First-principles data

1. the first transition state in the aqueous cleavage of the Si-Ge bond of Si(GeH3)F2-GeH3 (a cluster model of SiGe) by HF, 3 further explicit waters, etchant at 1 mol/L, associative path; at this point: Si-F forms and H transfer: ωB97M-V/SMD//B3LYP-D4 Si–Ge(leaving group) Wiberg bond index 0.94, q_IAO(central Si) 1.21 e, IAO charge q(Ge) of the leaving atom 0.20 e, Wiberg bond index (WBI) for the incipient Si–F bond 0.14
2. first transition state in the aqueous oxidation of the Si-Ge bond of SiH2(OH)-GeH3 (a cluster model of SiGe) by H2O2, 3 further explicit waters, etchant at 1 mol/L, multistep oxidation; at this point: Si-O forms and 2 H transfers: ωB97M-V/SMD//B3LYP-D4 Si–Ge(leaving group) Wiberg bond index 0.91, q_IAO(central Si) 0.92 e, IAO charge q(Ge) of the leaving atom 0.10 e, Wiberg bond index (WBI) for the incipient Si–O bond 0.42
3. the second transition state in the aqueous cleavage of the Si-Ge bond of Si(GeH3)(OH)2-GeH3 (a cluster model of SiGe) by NH3, 3 further explicit waters, etchant at 1 mol/L, associative path; at this point: Si-Ge breaks: ωB97M-V/SMD//B3LYP-D4 (remark: the vibrations don't confirm a saddle) Si–Ge(leaving group) Wiberg bond index 0.14, q_IAO(central Si) 1.47 e, IAO charge q(Ge) of the leaving atom -0.36 e
4. SiGe model cluster SiH(GeH3)2-GeH3 at the first transition state of its silicon–germanium bond cleavage by HF in aqueous medium, 3 further explicit waters, etchant at 1 mol/L, associative path; at this point: Si-F forms and 2 H transfers: ωB97M-V/SMD//B3LYP-D4 Si–Ge(leaving group) Wiberg bond index 0.78, q_IAO(central Si) 0.45 e, IAO charge q(Ge) of the leaving atom 0.02 e, Wiberg bond index (WBI) for the incipient Si–F bond 0.26
5. the second transition state in the aqueous cleavage of the Si-Ge bond of Si(GeH3)(OH)2-GeH3 (a cluster model of SiGe) by water (helped by ethylenediamine), 3 further explicit waters, etchant at 1 mol/L, associative path; at this point: Si-Ge breaks and H transfer: ωB97M-V/SMD//B3LYP-D4 Si–Ge(leaving group) Wiberg bond index 0.32, q_IAO(central Si) 1.44 e, IAO charge q(Ge) of the leaving atom -0.28 e
6. first transition state of Si-Ge bond breaking in the wet etching of SiGe by aqueous HF2⁻ (cluster model SiH2(OH)-Ge(GeH3)3), 3 further explicit waters, etchant at 1 mol/L, associative path; at this point: Si-F forms and 2 H transfers: ωB97M-V/SMD//B3LYP-D4 Si–Ge(leaving group) Wiberg bond index 0.93, q_IAO(central Si) 0.92 e, IAO charge q(Ge) of the leaving atom -0.17 e, Wiberg bond index (WBI) for the incipient Si–F bond 0.14
7. intermediate in the aqueous oxidation of the Si-Ge bond of SiH2(OH)-Ge(GeH3)3 (a cluster model of SiGe) by HO2⁻, 3 further explicit waters, etchant at 1 mol/L, multistep oxidation; at this point: adduct: ωB97M-V/SMD//B3LYP-D4 Si–Ge(leaving group) Wiberg bond index 0.61, q_IAO(central Si) 1.12 e, IAO charge q(Ge) of the leaving atom -0.27 e
8. the first intermediate in the aqueous cleavage of the Si-Ge bond of Si(OSiH3)3-GeH3 (a cluster model of SiGe under its native oxide) by OH⁻, 3 further explicit waters, etchant at 1 mol/L, associative path; at this point: adduct: ωB97M-V/SMD//B3LYP-D4 Si–Ge(leaving group) Wiberg bond index 0.83, q_IAO(central Si) 1.55 e, IAO charge q(Ge) of the leaving atom 0.09 e
9. first reaction intermediate formed when the OH⁻ ion cleaves the Si-Ge bond of Si(GeH3)F2-GeH3 (a model cluster for SiGe) in aqueous solution, 3 further explicit waters, etchant at 1 mol/L, associative path; at this point: adduct: ωB97M-V/SMD//B3LYP-D4 Si–Ge(leaving group) Wiberg bond index 0.89, q_IAO(central Si) 1.26 e, IAO charge q(Ge) of the leaving atom 0.12 e, new-bond Si–O Wiberg index 0.68
10. the first intermediate in the aqueous cleavage of the Si-Ge bond of SiH(GeH3)(SiH3)-GeH3 (a cluster model of SiGe) by HF2⁻, 3 further explicit waters, etchant at 1 mol/L, associative path; at this point: adduct: ωB97M-V/SMD//B3LYP-D4 Si–Ge(leaving group) Wiberg bond index 0.72, q_IAO(central Si) 0.46 e, IAO charge q(Ge) of the leaving atom -0.02 e, new-bond Si–F Wiberg index 0.30
11. first transition structure for hydrolytic scission of the Si-Ge bond of SiH3-GeH3, a molecular model of SiGe, in water, 3 further explicit waters, in pure water, direct path with no adduct; at this point: Si-O forms, Si-Ge breaks and 2 H transfers: ωB97M-V/SMD//B3LYP-D4 Si–Ge(leaving group) Wiberg bond index 0.50, q_IAO(central Si) 0.82 e, IAO charge q(Ge) of the leaving atom -0.17 e, Wiberg bond index (WBI) for the incipient Si–O bond 0.51
12. first transition structure for hydrolytic scission of the Si-Ge bond of SiH2(GeH3)-GeH3, a molecular model of SiGe, in water, 3 further explicit waters, in pure water, associative path; at this point: Si-O forms and 2 H transfers: ωB97M-V/SMD//B3LYP-D4 Si–Ge(leaving group) Wiberg bond index 0.95, q_IAO(central Si) 0.61 e, IAO charge q(Ge) of the leaving atom 0.17 e, Wiberg bond index (WBI) for the incipient Si–O bond 0.41
13. the second transition state in the aqueous cleavage of the Si-Ge bond of SiH(SiH3)2-GeH3 (a cluster model of SiGe) by OH⁻, 3 further explicit waters, etchant at 1 mol/L, associative path; at this point: Si-Ge breaks: ωB97M-V/SMD//B3LYP-D4 Si–Ge(leaving group) Wiberg bond index 0.47, q_IAO(central Si) 0.59 e, IAO charge q(Ge) of the leaving atom -0.14 e
14. SiGe model cluster SiH2(OH)-GeH3 at the first transition state of its silicon–germanium bond cleavage by HF in aqueous medium, 3 further explicit waters, etchant at 1 mol/L, associative path; at this point: Si-F forms and 2 H transfers: ωB97M-V/SMD//B3LYP-D4 Si–Ge(leaving group) Wiberg bond index 0.93, q_IAO(central Si) 0.94 e, IAO charge q(Ge) of the leaving atom 0.14 e, Wiberg bond index (WBI) for the incipient Si–F bond 0.31
15. the first intermediate in the aqueous cleavage of the Si-Ge bond of Si(OSiH3)3-GeH3 (a cluster model of SiGe under its native oxide) by water, 3 further explicit waters, in pure water, associative path; at this point: adduct: ωB97M-V/SMD//B3LYP-D4 Si–Ge(leaving group) Wiberg bond index 0.87, q_IAO(central Si) 1.53 e, IAO charge q(Ge) of the leaving atom 0.13 e
16. the first intermediate in the aqueous cleavage of the Si-Ge bond of SiH2(GeH3)-GeH3 (a cluster model of SiGe) by HF, 3 further explicit waters, etchant at 1 mol/L, associative path; at this point: adduct: ωB97M-V/SMD//B3LYP-D4 Si–Ge(leaving group) Wiberg bond index 0.95, q_IAO(central Si) 0.60 e, IAO charge q(Ge) of the leaving atom 0.16 e, new-bond Si–F Wiberg index 0.30
17. first intermediate in the aqueous cleavage of the Si-Ge bond of SiH2F-GeH3 (a cluster model of SiGe) by F⁻, 3 further explicit waters, etchant at 1 mol/L, associative path; at this point: adduct: ωB97M-V/SMD//B3LYP-D4 Si–Ge(leaving group) Wiberg bond index 0.94, q_IAO(central Si) 0.99 e, IAO charge q(Ge) of the leaving atom 0.14 e
18. SiGe model cluster SiF3-GeH3 at the first transition state of its silicon–germanium bond cleavage by HF in aqueous medium, 3 further explicit waters, etchant at 1 mol/L, associative path; at this point: Si-F forms and 2 H transfers: ωB97M-V/SMD//B3LYP-D4 Si–Ge(leaving group) Wiberg bond index 0.93, q_IAO(central Si) 1.69 e, IAO charge q(Ge) of the leaving atom 0.20 e, Wiberg bond index (WBI) for the incipient Si–F bond 0.12
19. the intermediate in the aqueous oxidation of the Si-Ge bond of SiH2F-GeH3 (a cluster model of SiGe) by peracetic acid, 3 further explicit waters, etchant at 1 mol/L, multistep oxidation; at this point: adduct: ωB97M-V/SMD//B3LYP-D4 Si–Ge(leaving group) Wiberg bond index 0.94, q_IAO(central Si) 0.96 e, IAO charge q(Ge) of the leaving atom 0.15 e, new-bond Si–O Wiberg index 0.37
20. second transition state in the aqueous cleavage of the Si-Ge bond of Si(OSiH3)3-GeH3 (a cluster model of SiGe under its native oxide) by HF2⁻, 3 further explicit waters, etchant at 1 mol/L, associative path; at this point: Si-Ge breaks: ωB97M-V/SMD//B3LYP-D4 Si–Ge(leaving group) Wiberg bond index 0.47, q_IAO(central Si) 1.79 e, IAO charge q(Ge) of the leaving atom -0.18 e
21. the first intermediate in the aqueous cleavage of the Si-Ge bond of Si(OSiH3)3-GeH3 (a cluster model of SiGe under its native oxide) by HF, 3 further explicit waters, etchant at 1 mol/L, associative path; at this point: adduct: ωB97M-V/SMD//B3LYP-D4 Si–Ge(leaving group) Wiberg bond index 0.86, q_IAO(central Si) 1.56 e, IAO charge q(Ge) of the leaving atom 0.13 e, new-bond Si–F Wiberg index 0.44